First-principles data

According to r²SCAN, TeS in P63/mmc has a density of states within about 0.2 eV of the Fermi level of 0.603 states/eV per atom, a mean Fermi velocity of 7.284 10⁵ m/s and an energy relative to the P1 structure of 405.6 meV/atom.
According to MACE-MPA-0 (machine-learned potential), RhCu2Al4 in Cmmm has a volume of 14.5 Å³ per atom.
According to GFN1-xTB (tight binding), Pb4ZnSeTe4 in I4/mmm has a lowest optical phonon at the zone centre (negative if imaginary) of -80.30 cm⁻¹.
According to r²SCAN, Ga6Al2P5Sb3 in R3m (+1.6% biaxial strain in the (11-20) plane) has a lattice constant a of 4.082 Å, a lattice constant c of 80.87 Å, a density of 4.289 g/cm³, a mean distance to the nearest neighbour of 2.434 Å, a shortest distance from P to its first shell of neighbours of 2.374 Å and a longest distance from P to its first shell of neighbours of 2.482 Å.